HfCo$_6$Ge$_6$ (space group No. 191), DFT-r2SCAN optimised crystal structure by r2SCAN + Boltzmann transport with a constant mean free path (remark: this method missed its lab check; the bands' parts of the mean Hall coefficient nearly cancel, so unequal scattering could change even its sign; so anisotropic that a polycrystal's value can lie far from the mean) → ordinary Hall effect (OHE) coefficient in a weak a-axis magnetic field at 295 K (negative for electrons) 0.511 ×10⁻¹⁰ m³/C, normal Hall coefficient at 295 K in a weak magnetic field parallel to c (negative for n-type conduction) 4.82 ×10⁻¹⁰ m³/C, orientationally averaged weak-field ordinary Hall coefficient at 295 K 1.95 ×10⁻¹⁰ m³/C
LuPtGa (space group No. 62), structure optimized with r2SCAN, axes chosen so that c > a > b by r2SCAN + Boltzmann transport with a constant relaxation time (remark: this method missed its lab check on Hall coefficients for a constant mean free path; a component's sign depends on the scattering that is assumed; so anisotropic that a polycrystal's value can lie far from the mean) → ordinary Hall effect (OHE) coefficient in a weak a-axis magnetic field at 295 K (negative for electrons) 4.66 ×10⁻¹⁰ m³/C, ordinary R$_H$ at 295 K (H ∥ b, low-field limit, negative if electron-like) 1.98 ×10⁻¹⁰ m³/C, normal Hall coefficient at 295 K in a weak magnetic field parallel to c (negative for n-type conduction) 0.737 ×10⁻¹⁰ m³/C, orientationally averaged weak-field ordinary Hall coefficient at 295 K 2.46 ×10⁻¹⁰ m³/C